DD-PBE0 on HSE06 geometries gives interstitial Ru in monoclinic HfO2 in P21/c (charge +2, spin 1, about Ci symmetry) (remark: the ground state is unsure) a net spin on all the Hf atoms of -0.01 electrons, a net spin on all the O atoms of 0.38 electrons and a net spin on all the Ru atoms of 1.63 electrons.